First-principles data

r²SCAN+rVV10 gives an ultrathin sheet of monoclinic NbSn2S6 (space group C2/m, No. 12) (thickness 1 layer) an energy of cleavage of 0.29 J/m^2.

MEAM (force field) gives the (100) surface of Ti2Co (space group I4/mcm) (8.7 Å film) a surface energy per unit area of 2.39 J/m^2.

r2SCAN meta-GGA gives a (111) slab of cubic Sc6In2N (space group Fm-3m, No. 225) (film 10.3 angstroms in thickness) a near-Fermi-level density of states (DOS, window half-width ≈ 0.2 eV) of 1.110 states/eV per atom.

revTPSS gives S_As in triclinic InAl3AsSb3 (space group P1, No. 1) (site fraction 1/4) (remark: doubtful: it includes the strain energy of another functional's geometry) a substitution energy E_sub of 0.27 eV.